Compound  Symmetry  Case  Method  Result
IrB(0 1 0) slab  #62  7.7 Å thin film  DFT-PBEsol  average distance from each atom to its closest neighbor 2.063 Å; separation of the film's two opposite outermost atomic planes 5.650 Å; minimum interatomic distance 2.037 Å
Cd2BeSeTe2  #44  -  DFT-PBEsol  V/N 27.6 Å³ per atom